When cubic SrCr₃O₄ (space group Pm-3n) is calculated with r2SCAN, the net moment is 1.50 μB/atom.

When A15 Zr3Au (space group Pm-3n) is calculated with r2SCAN, the net moment is 0.00 μB/atom.

We ran revTPSS on orthorhombic Y₂ScNi (space group Pnma) and found that its net moment is 0.00 μB/atom.

When orthorhombic Al₄PS₂Br₅ (space group Cmc2₁) is calculated with r2SCAN+rVV10, the net moment is 0.00 μB/atom.

We ran r2SCAN+rVV10 on tetragonal Pb₉TiO₁₁ (space group P4) and found that its net moment is 0.00 μB/atom.

We ran r2SCAN on CuGaSi2P4 (space group I-4) and found that its net moment is 0.00 μB/atom.

When Sn6As4OS (space group Cm) is calculated with r2SCAN, the net moment is 0.00 μB/atom.

When hexagonal CeNi₂Cu₃ (space group P6/mmm) is calculated with PBEsol, the net moment is 0.00 μB/atom.

When trigonal Mn₂Ru₃Sn (space group P-3m1) is calculated with r2SCAN, the net moment is 0.00 μB/atom.

When cubic AcPt₄In (space group F-43m) is calculated with r2SCAN, the net moment is 0.00 μB/atom.

When Ba3NTe (space group Pm-3m) is calculated with r2SCAN, the net moment is 0.00 μB/atom.

We ran r2SCAN on rhombohedral CuNiO₂ (space group R-3m) and found that its net moment is 0.25 μB/atom.

When monoclinic Sc₄ZrNb₅InC₈ (space group P2/m) is calculated with r2SCAN, the net moment is 0.00 μB/atom.

We ran r2SCAN+rVV10 on Ba5AgSi2O (space group I4/mcm) and found that its net moment is 0.00 μB/atom.

We ran r2SCAN on rhombohedral Mg₂AlNbO₆ (space group R3) and found that its net moment is 0.00 μB/atom.

We ran HSE06 on CaTi2O5 (space group Cmmm) and found that its net moment is 0.00 μB/atom.

We ran rev-vdW-DF2 on 4Hc-tantalum(IV) selenide and found that its net moment is 0.00 μB/atom.

When trigonal tungsten triboride (space group P-3m1) is calculated with r2SCAN, the net moment is 0.00 μB/atom.

When trigonal CaMg₄ZnN₄ (space group P-31m) is calculated with r2SCAN, the net moment is 0.00 μB/atom.

When monoclinic disodium trithiocarbonate (space group C2/c) is calculated with r2SCAN+rVV10, the net moment is 0.00 μB/atom.

When tetragonal Ti₆TaZn₃Ga₁₈ (space group P4mm) is calculated with r2SCAN, the net moment is 0.00 μB/atom.

When tetragonal LiAlSiO₄ (space group I-4) is calculated with r2SCAN, the net moment is 0.00 μB/atom.

When Cs3LuH6 (space group I4/m) is calculated with HSE06, the net moment is 0.00 μB/atom.

When tetragonal Hf₅Ni₂₁Pt₅Te₁₀ (space group I4) is calculated with r2SCAN, the net moment is 0.00 μB/atom.

When orthorhombic Hf₃Zr₃Si₃P₂Se (space group Cmcm) is calculated with r2SCAN, the net moment is 0.00 μB/atom.

When Ir2Mo3O12 (space group Ia-3d) is calculated with r2SCAN+U, the net moment is 0.00 μB/atom.

When trigonal Ca₂Zr₃Ta₄C₈ (space group P-3m1) is calculated with r2SCAN, the net moment is 0.00 μB/atom.

We ran r2SCAN+rVV10 on orthorhombic lutetium sesquisulfide (space group Pbcn) and found that its net moment is 0.00 μB/atom.

When trigonal calcium dihydroxide (space group P-3m1) is calculated with r2SCAN, the net moment is 0.00 μB/atom.

We ran r2SCAN on orthorhombic NbFeSn (space group Pnma) and found that its net moment is 0.00 μB/atom.

We ran r2SCAN+rVV10 on monoclinic Li₈PbCd₄Sn₃Te₁₆ (space group Pm) and found that its net moment is 0.00 μB/atom.

When tetragonal ordered MoGe₀.₅Si₁.₅ (space group P4mm) is calculated with r2SCAN, the net moment is 0.00 μB/atom.